First-principles data

| compound | symmetry | method | net spin moment [Bohr magnetons per atom] |
|---|---|---|---|
| tetragonal MnNiPd14 | P4/mmm, No. 123 | r2SCAN | 0.6 |